| Formula | Space group | System | Theory | Result |
|---|---|---|---|---|
| uranium ruthenium boride U₂Ru₆B | Fm3̄m, No. 225 | (111) surface plane | r²SCAN | DFT-r2SCAN adsorption energy of atomic hydrogen -1.09 eV; CO adsorption energy (r2SCAN) -2.365 eV; r2SCAN adsorption energy of H relative to that of CO 1.28 eV |
| nickel iridium oxide NiIrO₄ | P2/c, No. 13 | (110) surface plane, slab: large | r²SCAN | DFT-r2SCAN adsorption energy of atomic hydrogen -1.72 eV; CH₃ adsorption energy (r2SCAN) -0.67 eV; r2SCAN adsorption energy of H relative to that of CH₃ -1.05 eV |
| lithium dysprosium selenide LiDy₄Se₅ | I4/m, No. 87 | (001) surface plane | r²SCAN | DFT-r2SCAN adsorption energy of atomic hydrogen 0.012 eV; CO adsorption energy (r2SCAN) -0.81 eV; r2SCAN adsorption energy of H relative to that of CO 0.82 eV |
| hafnium tantalum carbide HfTaC₂ | R3̄m, No. 166 | (011̄8) surface plane | r²SCAN | DFT-r2SCAN adsorption energy of atomic hydrogen -0.22 eV |
| U2Os3Al | R-3m | (11-20) surface | r²SCAN | DFT-r2SCAN adsorption energy of atomic hydrogen -0.97 eV; DFT-r2SCAN adsorption energy of atomic sulfur -2.62 eV; r2SCAN-calculated ΔΔE_ads(H − S) 1.65 eV |
| yttrium iridium oxide Y₆Ir₂O | C2/m, No. 12 | (100) surface plane, slab: large | r²SCAN | DFT-r2SCAN adsorption energy of atomic hydrogen -1.113 eV; CO adsorption energy (r2SCAN) -2.59 eV; r2SCAN adsorption energy of H relative to that of CO 1.47 eV |
| Cu₂PSe₃ | C2/m, No. 12 | (001) surface plane, slab: large | r²SCAN | DFT-r2SCAN adsorption energy of atomic hydrogen 0.615 eV |
| B2 CoGa | Pm3̄m, No. 221 | (110) surface plane | r²SCAN | DFT-r2SCAN adsorption energy of atomic hydrogen -0.38 eV; DFT-r2SCAN adsorption energy of atomic sulfur -1.46 eV; r2SCAN-calculated ΔΔE_ads(H − S) 1.07 eV |
| B2 rhodium aluminide | Pm3̄m, No. 221 | (110) surface plane | r²SCAN | DFT-r2SCAN adsorption energy of atomic hydrogen -0.51 eV; DFT-r2SCAN adsorption energy of atomic sulfur -1.607 eV; r2SCAN-calculated ΔΔE_ads(H − S) 1.09 eV |
| Li5FePd6 | Immm | (001) surface | r²SCAN | DFT-r2SCAN adsorption energy of atomic hydrogen -0.65 eV |
| Ag₂Au₃ intermetallic | P4/m, No. 83 | (121) surface plane | r²SCAN | DFT-r2SCAN adsorption energy of atomic hydrogen 0.117 eV; CO adsorption energy (r2SCAN) -0.36 eV; r2SCAN adsorption energy of H relative to that of CO 0.48 eV |
| TiIrBe₄ intermetallic | F4̄3m, No. 216 | (111) surface plane | r²SCAN | DFT-r2SCAN adsorption energy of atomic hydrogen -1.20 eV; DFT-r2SCAN adsorption energy of atomic nitrogen -2.18 eV; r2SCAN-calculated ΔΔE_ads(H − N) 0.978 eV |
| Fe2Co2Al | R-3m | (01-15) surface | r²SCAN | DFT-r2SCAN adsorption energy of atomic hydrogen -0.722 eV; CO adsorption energy (r2SCAN) -1.89 eV; r2SCAN adsorption energy of H relative to that of CO 1.17 eV |
| yttrium iron silicide YFeSi₂ | P2₁/m, No. 11 | (100) surface plane | r²SCAN | DFT-r2SCAN adsorption energy of atomic hydrogen -0.49 eV; DFT-r2SCAN adsorption energy of atomic nitrogen -1.16 eV; r2SCAN-calculated ΔΔE_ads(H − N) 0.67 eV |
| chromium aluminum boride Cr₃AlB₄ | Pmmm, No. 47 | (001) surface plane | r²SCAN | DFT-r2SCAN adsorption energy of atomic hydrogen -0.47 eV; OH adsorption energy (r2SCAN) -1.838 eV; r2SCAN adsorption energy of H relative to that of OH 1.37 eV |
| Co₂Ir₃ intermetallic | R3̄m, No. 166 | (0001) surface plane | r²SCAN | DFT-r2SCAN adsorption energy of atomic hydrogen -0.349 eV |